Crystal	Symmetry	Method	Remark	Result
Ti3Sb4O12	Ccc2, no. 37	r2SCAN meta-GGA	-	self-trapped hole (STH) binding energy 0.62 eV; hole polaron level depth (ε_pol − E_VBM) 1.63 eV
brownmillerite Ba2In2O5	-	r2SCAN meta-GGA	no self-trapped carrier was found	self-trapped hole (STH) binding energy 0.00 eV